Simulation summary

Q: What does DFT (r2SCAN) give for Fe4Rh5 (I4/mmm)?
A: The plasma energy is 4.38 eV, the root-mean-square Fermi velocity is 3.47 ×10⁵ m/s, the electrical resistivity times electron MFP is 10.3 ×10⁻¹⁶ Ω m², the smallest intraband plasma frequency is 3.90 eV, the maximum Drude plasma frequency is 5.21 eV and the ρλ along the most favorable axis is 7.51 ×10⁻¹⁶ Ω m².

Task: estimate the DFT (r2SCAN) result for Ca2ZnOsO6 (P2_1/c).
Answer: plasma energy 0.82 eV, root-mean-square Fermi velocity 1.04 ×10⁵ m/s, electrical resistivity times electron MFP 82.4 ×10⁻¹⁶ Ω m², smallest intraband plasma frequency 0.53 eV, maximum Drude plasma frequency 0.97 eV and ρλ along the most favorable axis 58.9 ×10⁻¹⁶ Ω m²

Q: What does DFT (r2SCAN) give for Ti3Co2Rh (P4/mmm)?
A: The plasma energy is 3.76 eV, the root-mean-square Fermi velocity is 3.25 ×10⁵ m/s, the electrical resistivity times electron MFP is 12.0 ×10⁻¹⁶ Ω m², the smallest intraband plasma frequency is 2.43 eV, the maximum Drude plasma frequency is 4.27 eV and the ρλ along the most favorable axis is 9.30 ×10⁻¹⁶ Ω m².

Task: estimate the DFT (r2SCAN) result for IrCu8 (I4/mmm).
Answer: plasma energy 5.55 eV, root-mean-square Fermi velocity 5.86 ×10⁵ m/s, electrical resistivity times electron MFP 9.85 ×10⁻¹⁶ Ω m², smallest intraband plasma frequency 5.36 eV, maximum Drude plasma frequency 5.64 eV and ρλ along the most favorable axis 9.78 ×10⁻¹⁶ Ω m²

Task: estimate the DFT (r2SCAN) result for RhPdPtSn (F-43m).
Answer: plasma energy 4.88 eV, root-mean-square Fermi velocity 6.71 ×10⁵ m/s and electrical resistivity times electron MFP 14.9 ×10⁻¹⁶ Ω m²

Task: estimate the DFT (r2SCAN) result for NiPt2 (Pnma).
Answer: plasma energy 5.22 eV, root-mean-square Fermi velocity 4.89 ×10⁵ m/s, electrical resistivity times electron MFP 10.5 ×10⁻¹⁶ Ω m², smallest intraband plasma frequency 4.10 eV, maximum Drude plasma frequency 6.77 eV and ρλ along the most favorable axis 6.32 ×10⁻¹⁶ Ω m²

Q: What does DFT (r2SCAN) give for Rh4SnGe3 (Pm)?
A: The plasma energy is 4.46 eV, the root-mean-square Fermi velocity is 5.04 ×10⁵ m/s, the electrical resistivity times electron MFP is 13.3 ×10⁻¹⁶ Ω m², the smallest intraband plasma frequency is 2.53 eV, the maximum Drude plasma frequency is 6.03 eV and the ρλ along the most favorable axis is 7.82 ×10⁻¹⁶ Ω m².

Q: What does DFT (r2SCAN) give for GdMgAg2 (Fm-3m)?
A: The plasma energy is 4.81 eV, the root-mean-square Fermi velocity is 5.24 ×10⁵ m/s and the electrical resistivity times electron MFP is 12.2 ×10⁻¹⁶ Ω m².

Q: What does DFT (r2SCAN) give for Ag2Zn (I4/mmm)?
A: The plasma energy is 8.91 eV, the root-mean-square Fermi velocity is 13.9 ×10⁵ m/s, the electrical resistivity times electron MFP is 8.82 ×10⁻¹⁶ Ω m², the smallest intraband plasma frequency is 8.12 eV, the maximum Drude plasma frequency is 9.28 eV and the ρλ along the most favorable axis is 8.18 ×10⁻¹⁶ Ω m².

Q: What does r2SCAN+rVV10 give for Y3SiTe2 (C2/c)?
A: The plasma energy is 3.37 eV, the root-mean-square Fermi velocity is 6.16 ×10⁵ m/s, the electrical resistivity times electron MFP is 27.9 ×10⁻¹⁶ Ω m², the smallest intraband plasma frequency is 3.04 eV, the maximum Drude plasma frequency is 3.65 eV and the ρλ along the most favorable axis is 23.6 ×10⁻¹⁶ Ω m².

Task: estimate the DFT (r2SCAN) result for Ni6CuZn5 (Immm).
Answer: plasma energy 5.39 eV, root-mean-square Fermi velocity 6.70 ×10⁵ m/s, electrical resistivity times electron MFP 11.7 ×10⁻¹⁶ Ω m², smallest intraband plasma frequency 4.51 eV, maximum Drude plasma frequency 6.64 eV and ρλ along the most favorable axis 7.80 ×10⁻¹⁶ Ω m²

Task: estimate the DFT (r2SCAN) result for Sr2NiRuZn6 (R-3m).
Answer: plasma energy 3.15 eV, root-mean-square Fermi velocity 4.44 ×10⁵ m/s, electrical resistivity times electron MFP 23.0 ×10⁻¹⁶ Ω m², smallest intraband plasma frequency 3.08 eV, maximum Drude plasma frequency 3.19 eV and ρλ along the most favorable axis 22.2 ×10⁻¹⁶ Ω m²

Task: estimate the DFT (r2SCAN) result for Y2Co3Ru (R-3m).
Answer: plasma energy 3.38 eV, root-mean-square Fermi velocity 3.81 ×10⁵ m/s, electrical resistivity times electron MFP 17.8 ×10⁻¹⁶ Ω m², smallest intraband plasma frequency 3.12 eV, maximum Drude plasma frequency 3.84 eV and ρλ along the most favorable axis 14.4 ×10⁻¹⁶ Ω m²

Q: What does DFT (r2SCAN) give for Y3Ag5Al6 (Immm)?
A: The plasma energy is 3.68 eV, the root-mean-square Fermi velocity is 4.93 ×10⁵ m/s, the electrical resistivity times electron MFP is 19.5 ×10⁻¹⁶ Ω m², the smallest intraband plasma frequency is 2.48 eV, the maximum Drude plasma frequency is 4.65 eV and the ρλ along the most favorable axis is 12.5 ×10⁻¹⁶ Ω m².

Q: What does DFT (r2SCAN) give for ScIrGa2 (Cmcm)?
A: The plasma energy is 4.80 eV, the root-mean-square Fermi velocity is 5.23 ×10⁵ m/s, the electrical resistivity times electron MFP is 11.8 ×10⁻¹⁶ Ω m², the smallest intraband plasma frequency is 4.41 eV, the maximum Drude plasma frequency is 5.35 eV and the ρλ along the most favorable axis is 9.84 ×10⁻¹⁶ Ω m².

Q: What does DFT (r2SCAN) give for antifluorite Be2B (Fm-3m)?
A: The plasma energy is 9.19 eV, the root-mean-square Fermi velocity is 10.4 ×10⁵ m/s and the electrical resistivity times electron MFP is 6.15 ×10⁻¹⁶ Ω m².

Q: What does DFT (r2SCAN) give for HfPtAu (P4/nmm)?
A: The plasma energy is 4.42 eV, the root-mean-square Fermi velocity is 6.82 ×10⁵ m/s, the electrical resistivity times electron MFP is 17.5 ×10⁻¹⁶ Ω m², the smallest intraband plasma frequency is 3.59 eV, the maximum Drude plasma frequency is 4.78 eV and the ρλ along the most favorable axis is 15.0 ×10⁻¹⁶ Ω m².

Task: estimate the DFT (r2SCAN) result for Mg12Zn6Ga (R-3).
Answer: plasma energy 5.83 eV, root-mean-square Fermi velocity 8.70 ×10⁵ m/s, electrical resistivity times electron MFP 13.4 ×10⁻¹⁶ Ω m², smallest intraband plasma frequency 5.73 eV, maximum Drude plasma frequency 6.01 eV and ρλ along the most favorable axis 12.5 ×10⁻¹⁶ Ω m²

Task: estimate the r2SCAN+rVV10 result for Y8GeAs3Te4 (R-3m).
Answer: plasma energy 3.80 eV, root-mean-square Fermi velocity 6.68 ×10⁵ m/s, electrical resistivity times electron MFP 23.6 ×10⁻¹⁶ Ω m², smallest intraband plasma frequency 3.11 eV, maximum Drude plasma frequency 4.10 eV and ρλ along the most favorable axis 20.5 ×10⁻¹⁶ Ω m²

Task: estimate the DFT (r2SCAN) result for Ca2Au4Al3 (Cmce).
Answer: plasma energy 4.22 eV, root-mean-square Fermi velocity 6.02 ×10⁵ m/s, electrical resistivity times electron MFP 17.8 ×10⁻¹⁶ Ω m², smallest intraband plasma frequency 3.78 eV, maximum Drude plasma frequency 4.48 eV and ρλ along the most favorable axis 16.4 ×10⁻¹⁶ Ω m²

Q: What does DFT (r2SCAN) give for SrCu4As3 (P4/mmm)?
A: The plasma energy is 3.86 eV, the root-mean-square Fermi velocity is 5.65 ×10⁵ m/s, the electrical resistivity times electron MFP is 19.6 ×10⁻¹⁶ Ω m², the smallest intraband plasma frequency is 3.85 eV, the maximum Drude plasma frequency is 3.88 eV and the ρλ along the most favorable axis is 18.8 ×10⁻¹⁶ Ω m².

Q: What does DFT (r2SCAN) give for MnPd6Cu2 (C2/m)?
A: The plasma energy is 4.00 eV, the root-mean-square Fermi velocity is 3.68 ×10⁵ m/s, the electrical resistivity times electron MFP is 13.3 ×10⁻¹⁶ Ω m², the smallest intraband plasma frequency is 3.43 eV, the maximum Drude plasma frequency is 4.34 eV and the ρλ along the most favorable axis is 11.6 ×10⁻¹⁶ Ω m².

Task: estimate the DFT (r2SCAN) result for CoNi2 (I4_1/amd).
Answer: plasma energy 6.41 eV, root-mean-square Fermi velocity 4.68 ×10⁵ m/s, electrical resistivity times electron MFP 7.96 ×10⁻¹⁶ Ω m², smallest intraband plasma frequency 6.36 eV, maximum Drude plasma frequency 6.44 eV and ρλ along the most favorable axis 7.37 ×10⁻¹⁶ Ω m²

Q: What does DFT (r2SCAN) give for TaCoCuAl (F-43m)?
A: The plasma energy is 0.35 eV, the root-mean-square Fermi velocity is 1.50 ×10⁵ m/s and the electrical resistivity times electron MFP is 676 ×10⁻¹⁶ Ω m².

Q: What does DFT (r2SCAN) give for MgPd5Zn4 (P4/mmm)?
A: The plasma energy is 6.73 eV, the root-mean-square Fermi velocity is 10.7 ×10⁵ m/s, the electrical resistivity times electron MFP is 12.3 ×10⁻¹⁶ Ω m², the smallest intraband plasma frequency is 6.36 eV, the maximum Drude plasma frequency is 7.41 eV and the ρλ along the most favorable axis is 10.5 ×10⁻¹⁶ Ω m².

Q: What does DFT (r2SCAN) give for Y3NbAl8 (R3m)?
A: The plasma energy is 2.33 eV, the root-mean-square Fermi velocity is 3.18 ×10⁵ m/s, the electrical resistivity times electron MFP is 30.1 ×10⁻¹⁶ Ω m², the smallest intraband plasma frequency is 1.89 eV, the maximum Drude plasma frequency is 2.52 eV and the ρλ along the most favorable axis is 25.5 ×10⁻¹⁶ Ω m².

Task: estimate the DFT (r2SCAN) result for Sc6InGa (P4/mmm).
Answer: plasma energy 2.62 eV, root-mean-square Fermi velocity 3.09 ×10⁵ m/s, electrical resistivity times electron MFP 24.0 ×10⁻¹⁶ Ω m², smallest intraband plasma frequency 2.58 eV, maximum Drude plasma frequency 2.63 eV and ρλ along the most favorable axis 23.5 ×10⁻¹⁶ Ω m²

Task: estimate the DFT (r2SCAN) result for Ca2Ni2Ag (Immm).
Answer: plasma energy 4.00 eV, root-mean-square Fermi velocity 5.51 ×10⁵ m/s, electrical resistivity times electron MFP 17.5 ×10⁻¹⁶ Ω m², smallest intraband plasma frequency 3.67 eV, maximum Drude plasma frequency 4.53 eV and ρλ along the most favorable axis 14.2 ×10⁻¹⁶ Ω m²

Task: estimate the DFT (r2SCAN) result for Rh6In5Al (Cmmm).
Answer: plasma energy 4.68 eV, root-mean-square Fermi velocity 4.78 ×10⁵ m/s, electrical resistivity times electron MFP 14.9 ×10⁻¹⁶ Ω m², smallest intraband plasma frequency 4.62 eV, maximum Drude plasma frequency 4.74 eV and ρλ along the most favorable axis 13.7 ×10⁻¹⁶ Ω m²

Task: estimate the DFT (r2SCAN) result for Ca2PtZn (Amm2).
Answer: plasma energy 4.28 eV, root-mean-square Fermi velocity 5.78 ×10⁵ m/s, electrical resistivity times electron MFP 16.7 ×10⁻¹⁶ Ω m², smallest intraband plasma frequency 3.46 eV, maximum Drude plasma frequency 5.34 eV and ρλ along the most favorable axis 11.9 ×10⁻¹⁶ Ω m²

Task: estimate the DFT (r2SCAN) result for Y10Ga3Sb3 (P-62m).
Answer: plasma energy 1.49 eV, root-mean-square Fermi velocity 2.27 ×10⁵ m/s, electrical resistivity times electron MFP 55.0 ×10⁻¹⁶ Ω m², smallest intraband plasma frequency 1.20 eV, maximum Drude plasma frequency 1.61 eV and ρλ along the most favorable axis 49.5 ×10⁻¹⁶ Ω m²

Task: estimate the DFT (r2SCAN) result for Sc3Sb2O2 (C2/m).
Answer: plasma energy 3.11 eV, root-mean-square Fermi velocity 7.03 ×10⁵ m/s, electrical resistivity times electron MFP 36.5 ×10⁻¹⁶ Ω m², smallest intraband plasma frequency 0.43 eV, maximum Drude plasma frequency 5.33 eV and ρλ along the most favorable axis 12.5 ×10⁻¹⁶ Ω m²